Simulation summary

ordered Y₃Ru₂Zn₀.₅Cd₀.₅ in #123, -0.75% uniaxial strain along [001] by PBEsol => computed energy gap 0.00 eV
As₄Te₅ in #11, at 2 GPa by B3LYP => computed energy gap 1.43 eV
GaBP₂ in #115 by HSE06 => computed energy gap 1.17 eV
Hg7S5SeTe in R3m by HSE06 => computed energy gap 0.00 eV
TlCs₃F₆ in #139 by vdW-DF-cx => computed energy gap 3.28 eV
Fe6GaTl in P4/mmm by WC => computed energy gap 0.00 eV
B₂SbAs in #8, +3% uniaxial strain along [100], other dimensions held by evGW0@r2SCAN => computed energy gap 1.17 eV
FeLaO₃ in #127 by r2SCAN => computed energy gap 0.00 eV
ordered NiWSi₁.₅Ge₀.₅ in #99 by AM05 => computed energy gap 0.00 eV
LaLu2Co2B2O3 in I4/mmm by PBEsol => computed energy gap 0.00 eV
rhombohedral Bi2Te3 in R-3m, +0.8% uniaxial strain along [0001] by r2SCAN+D3(BJ) => computed energy gap 0.75 eV; vs observed: unstrained Bi2Te3 (trigonal, R-3m): band gap = 0.13 eV
ordered Sr₀.₅Ca₀.₅O in #166 by r2SCAN => computed energy gap 3.87 eV
InNa₅F₈ in #166 by HSE12 => computed energy gap 7.33 eV
Fe₂Mn in #63 by MS-PBEl => computed energy gap 0.00 eV
2H-AlCuO₂, +0.8% uniaxial strain along [11-20] by QSGW => computed energy gap 4.41 eV
PtNb₅ in #12 by HSE06 => computed energy gap 0.00 eV